Simulation summary

- (N2)_i in low-density a-InGaZnO4 (ρ = 5.53 g cm⁻³), site next to a void, relaxing at q = 0 to an N2 molecule with no N–metal bonds, Fermi level at the CBM, referenced to gas-phase N2: DFT-HSE06 (remark: a learned potential made the glass; not checked against measurements; without dispersion; one site in one model) formation energy (charge 0) 1.34 eV
- reactant complex (RC) of the protolysis NbI5(g) + HCOOH(g) → Nb(HCOO)I4(g) + HI(g), spin singlet: ωB97X-D3(BJ) Nb-I distance (bond that the reaction breaks) 2.75 Å, Nb-I Mayer bond order (bond that the reaction breaks) 1.02, H-O distance (bond that the reaction breaks) 0.99 Å, H-O Mayer bond order (bond that the reaction breaks) 0.86, Nb-O distance (bond that the reaction forms) 2.29 Å, Nb-O Mayer bond order (bond that the reaction forms) 0.26
- the aqueous cleavage of the In-Sb bond of InCl2(H2O)-SbH2 (a cluster model of InSb) by water, 3 further explicit waters, in pure water, hydrolysis: LC-ωPBE-D3(BJ)/SMD//B3LYP-D4 (remark: this method missed its lab check; includes the metal's uptake of water; the metal may hold too few waters) Gibbs energy of the reactant complex relative to the separated reactants (25 °C) 1.0 kJ/mol, Gibbs energy of the first transition state relative to the separated reactants (H transfer, 25 °C) 100.7 kJ/mol, Gibbs energy of the intermediate relative to the separated reactants (with the bond whole and no new group other than water on the metal, 25 °C) 58.8 kJ/mol, Gibbs energy of the second transition state relative to the separated reactants (In-Sb breaks, 25 °C) 64.6 kJ/mol, Gibbs energy of the product complex relative to the separated reactants (25 °C) 58.9 kJ/mol
- gaseous Ga(iPr)3: PBE0-D3(BJ) Ga-C distance (centre to ligand) 1.987 Å, intrinsic atomic orbital charge on the central Ga 0.83 e, Bader charge on the central Ga 1.26 e
- gaseous CFCl2Br, name: bromodichlorofluoromethane: B2GP-PLYP-D3(BJ)//ωB97X-D3(BJ) (remark: not checked against measurements) adiabatic ionization energy (the cation is in loosely held pieces) 10.38 eV, adiabatic electron affinity 1.26 eV
- tetragonal (P42/nmc) ZrO2 with Be on 3.12% of the cation sites and compensating vacancies on 1.56% of the O sites, clamped to the polar phase's (111) plane at 0% biaxial strain, in its own lowest orientation, one quasi-random Zr31BeO63 cell: r2SCAN+rVV10 (remark: not checked against measurements) shortest edge of the pseudocubic cell 5.074 Å, middle edge of the pseudocubic cell 5.084 Å, longest edge of the pseudocubic cell 5.195 Å
- amorphous indium gallium zinc oxide with an atomic ratio of In:Ga:Zn = 1:1:2, 36 Zn atoms, quenched sample no. 2, free of defects: DFT-r2SCAN (remark: not checked against measurements; a learned potential made the glass) mean initial-state Zn 1s binding-energy shift (of the 29 bonded to 4 O, relative to the mean of all) -0.01 eV, mean initial-state Zn 1s binding-energy shift (of the 5 bonded to 5 O, relative to the mean of all) -0.17 eV
- surface reaction cyclo[CH2CH2CH2CHCH]* → cyclo[CH2CH2CHCHCH]* + H* over the Al-terminated (110) plane of Al3Ta: harmonic transition-state theory on RPBE//rev-vdW-DF2 log10 of the reaction probability per collision from the gas (300 °C) -16.5
- reaction MoOCl3(g) + e⁻ → MoOCl2(g) + Cl⁻(g): r2SCAN-D4//ωB97X-D3(BJ) (remark: not checked against measurements) thermochemical threshold energy at 0 K 0.00 eV
- slab model of the orthorhombic Pca21 ZrO2 (111) surface (free-standing, 5 cation layers), polar c axis, 1×2 supercell, 1 F⁻ adsorbed on the positive surface and as many O replaced by F on the negative surface per 92 Å² cell: one-shot HSE06 on r2SCAN+rVV10 orbitals and geometries (remark: not checked against measurements) energy of the crystal that it was cut from relative to the bulk monoclinic (P21/c) phase 62.4 meV per cation, change in ionisation energy from the bare film (from the bulk band edge, mean of both faces) -0.03 eV
- a-TiO2 with a surface OH coverage of 4.1 per nm², reaction C5H13O3Si* + H2O → C5H14O3Si + OH* at a full inhibitor layer of trimethoxy(propyl)silane (bound by Si(nPr)(OMe)3 + H* → SiC5H13O2* + CH4O; 2.0 per nm²), surface cell area 1.46 nm²: r2SCAN+rVV10 (remark: one patch of a glass that a learned potential made; the reference surface relaxed to a lower form) length of the new O-Ti bond in the product 1.82 Å
- HfZrO4 [Pc], Sb on Hf's site, polar orthorhombic phase, Hf and Zr in alternate (001) planes, charge -2, spin 1/2, about C1 symmetry, nucleus: Hf with 7 O at 2.01 to 2.22 Å, 3.44 Å from the atom with the most spin: PBEsol on HSE06 geometries (remark: hardly checked against measurements for such a metal; this charge is never the stable one; a lower, rearranged state exists; the isotropic part lacks core polarization) isotropic ¹⁷⁷Hf hyperfine coupling a 14.1 MHz, axial ¹⁷⁷Hf hyperfine coupling b (A∥ = a + 2b) -0.87 MHz